Mg$_{4}$NiPtS$_{8}$ (space group C2/m), +1.6% uniaxial deformation along [100], cell otherwise fixed / DFT (PBEsol) / energy relative to the unstrained cell 1.660 meV/atom / uniaxial stress, positive in tension 1.831 GPa